amorphous-phase InGaZnO4, O atom (bonded to 1 In and 2 Ga; 3.48 Å from the defect) at an O vacancy (charge +2; the missing O was bonded to 3 In and 1 Zn; nearest metals Zn at 1.7 Å, In at 2.2 Å, In at 2.3 Å, Ga at 3.1 Å and Ga at 3.3 Å)
functional: r2SCAN
remark: such values missed their lab check; a learned potential made the glass; includes a lasting rearrangement of the glass
nuclear quadrupole coupling constant C_Q of ¹⁷O: 5.03 MHz
electric field gradient asymmetry parameter: 0.73